[ωB97M-V//ωB97X-D3(BJ)] gas-phase dissociation BMe3(NMe3)⁺ → BMe2(NMe3)⁺ + CH3 (remark: not checked against measurements): ΔE of dissociation at 0 K = 0.08 eV
[ωB97M-V//ωB97X-D3(BJ)] gas-phase dissociation BMe(OH)⁺ → B(OH)⁺ + CH3 (remark: not checked against measurements): ΔE of dissociation at 0 K = 5.98 eV
[ωB97M-V//ωB97X-D3(BJ)] gas-phase dissociation Ir(MeCp)(C4H6)⁺ → Ir(MeCp) + 1,3-C4H6⁺, ligand: butadiene (remark: not checked against measurements): ΔE of dissociation at 0 K = 6.75 eV
[ωB97M-V//ωB97X-D3(BJ)] the gas-phase dissociation C2F5I⁺ → CF2I⁺ + CF3, parent molecule: pentafluoroiodoethane (remark: not checked against measurements): ΔE of dissociation at 0 K = 1.83 eV
[ωB97M-V//ωB97X-D3(BJ)] gas-phase dissociation In(CH2tBu)Cl2⁻ → InCl2⁻ + CH2tBu (remark: not checked against measurements): ΔE of dissociation at 0 K = 0.97 eV
[ωB97M-V//ωB97X-D3(BJ)] gas-phase reaction ZrFCl⁻ → ZrCl + F⁻ (remark: not checked against measurements; a ground state's spin is unsure): ΔE of dissociation at 0 K = 4.84 eV
[ωB97M-V//ωB97X-D3(BJ)] the gas-phase dissociation COCl2⁺ → CCl2⁺ + O (remark: not checked against measurements): ΔE of dissociation at 0 K = 4.95 eV
[ωB97M-V//ωB97X-D3(BJ)] gas-phase dissociation GaCl2(OtBu)⁻ → GaCl2⁻ + OtBu (remark: not checked against measurements): ΔE of dissociation at 0 K = 2.10 eV
[ωB97M-V//ωB97X-D3(BJ)] reaction MoCl3Br2⁺(g) → MoCl3Br⁺(g) + Br(g) (remark: not checked against measurements; a ground state's spin is unsure): ΔE of dissociation at 0 K = 0.57 eV
[ωB97M-V//ωB97X-D3(BJ)] gas-phase dissociation SeH(SiMe3)⁺ → SeH⁺ + SiMe3 (remark: not checked against measurements): ΔE of dissociation at 0 K = 4.85 eV
[ωB97M-V//ωB97X-D3(BJ)] gas-phase reaction RuOF⁻ → RuO + F⁻ (remark: not checked against measurements; a ground state's spin is unsure): ΔE of dissociation at 0 K = 3.40 eV
[ωB97M-V//ωB97X-D3(BJ)] the gas-phase dissociation MoPhF5⁻ → MoF5 + Ph⁻ (remark: not checked against measurements): ΔE of dissociation at 0 K = 4.17 eV
[ωB97M-V//ωB97X-D3(BJ)] the gas-phase dissociation BH2(NH3)⁻ (in loosely held pieces) → BH2⁻ + NH3 (remark: not checked against measurements; a ground state's spin is unsure): ΔE of dissociation at 0 K = 2.70 eV
[ωB97M-V//ωB97X-D3(BJ)] loss of Br⁺ from gas-phase SiClBrI⁺ leaving neutral SiClI (remark: not checked against measurements): ΔE of dissociation at 0 K = 6.28 eV
[ωB97M-V//ωB97X-D3(BJ)] the gas-phase dissociation SnMe(NMe2)3⁺ → Sn(NMe2)3 + CH3⁺ (remark: not checked against measurements): ΔE of dissociation at 0 K = 5.45 eV
[ωB97M-V//ωB97X-D3(BJ)] gas-phase dissociation SiH3(OiPr)⁺ → SiH3 + OiPr⁺ (rearranged) (remark: not checked against measurements): ΔE of dissociation at 0 K = 0.64 eV
[ωB97M-V//ωB97X-D3(BJ)] gas-phase dissociation GaMe2(O2CH)⁻ (rearranged) → GaMe(O2CH) + CH3⁻ (remark: not checked against measurements): ΔE of dissociation at 0 K = 3.29 eV
[ωB97M-V//ωB97X-D3(BJ)] gas-phase fragmentation of the FeBr⁻ anion to Fe⁻ and atomic Br (remark: not checked against measurements; unsure, as CCSD(T) disagrees; includes a large, rough spin-orbit shift): ΔE of dissociation at 0 K = 4.37 eV
[ωB97M-V//ωB97X-D3(BJ)] gas-phase dissociation Ir(EtCp)(CO)⁻ → Ir(EtCp)⁻ + CO (remark: not checked against measurements): ΔE of dissociation at 0 K = 3.24 eV
[ωB97M-V//ωB97X-D3(BJ)] gas-phase reaction SnOCl2⁻ → SnCl2 + O⁻ (remark: not checked against measurements): ΔE of dissociation at 0 K = 3.79 eV
[ωB97M-V//ωB97X-D3(BJ)] gas-phase reaction AlFBr⁻ → AlBr + F⁻ (remark: not checked against measurements): ΔE of dissociation at 0 K = 3.51 eV
[ωB97M-V//ωB97X-D3(BJ)] gas-phase dissociation GaMe(NEt2)⁻ → Ga(NEt2) + CH3⁻ (remark: not checked against measurements): ΔE of dissociation at 0 K = 2.31 eV
[ωB97M-V//ωB97X-D3(BJ)] gas-phase reaction CCl3I⁻ → CCl2I + Cl⁻ (remark: not checked against measurements): ΔE of dissociation at 0 K = 1.04 eV
[ωB97M-V//ωB97X-D3(BJ)] loss of F⁺ from gas-phase InF2(OH)⁺ leaving neutral InF(OH) (remark: not checked against measurements): ΔE of dissociation at 0 K = 10.74 eV
[ωB97M-V//ωB97X-D3(BJ)] the gas-phase dissociation C6F5⁺ → C6F4 (SMILES Fc1c#cc(F)c(F)c1F) + F⁺, parent molecule: pentafluorophenyl radical (remark: not checked against measurements; a ground state's spin is unsure; spin-contaminated): ΔE of dissociation at 0 K = 11.72 eV
[ωB97M-V//ωB97X-D3(BJ)] gas-phase dissociation i-Si4H10⁻ → Si(SiH3)3⁻ + H (remark: not checked against measurements): ΔE of dissociation at 0 K = 1.10 eV
[ωB97M-V//ωB97X-D3(BJ)] the gas-phase dissociation SbFBr⁺ → SbF⁺ + Br (remark: not checked against measurements): ΔE of dissociation at 0 K = 2.93 eV
[ωB97M-V//ωB97X-D3(BJ)] gas-phase dissociation RuCpH(CO)⁺ → RuH(CO)⁺ + Cp (remark: not checked against measurements): ΔE of dissociation at 0 K = 4.39 eV
[ωB97M-V//ωB97X-D3(BJ)] reaction IrH2F⁺(g) → IrHF⁺(g) + H(g) (remark: not checked against measurements): ΔE of dissociation at 0 K = 3.00 eV
[ωB97M-V//ωB97X-D3(BJ)] gas-phase dissociation In(allyl)3⁻ → In(allyl)2 + allyl⁻ (remark: not checked against measurements): ΔE of dissociation at 0 K = 2.42 eV
[ωB97M-V//ωB97X-D3(BJ)] gas-phase dissociation InH(OMe)⁻ → InH⁻ + OCH3 (remark: not checked against measurements): ΔE of dissociation at 0 K = 3.34 eV
[ωB97M-V//ωB97X-D3(BJ)] the gas-phase dissociation RuS3⁺ (rearranged) → RuS2⁺ (rearranged) + S (remark: not checked against measurements; unsure, as CCSD(T) disagrees; the double hybrid and the other functionals disagree; spin-contaminated): ΔE of dissociation at 0 K = 3.06 eV